{"formula": "LiBS2 (lithium metathioborate)", "sg": "I-42d, tetragonal", "xc": "HSE06 hybrid DFT", "calculated smallest direct gap [eV]": 3.38}
{"formula": "stannite Cu2HgSnTe4", "xc": "HSE06 hybrid DFT", "calculated smallest direct gap [eV]": 0.36}
{"formula": "Ca5UC4", "sg": "C2", "xc": "DFT (PBE)", "volume per atom [Å3/atom]": 21.2}
{"formula": "WO2 (tungsten dioxide)", "sg": "R3m, rhombohedral", "xc": "DFT (PBE)", "net magnetization [Bohr magnetons per atom]": 0.00}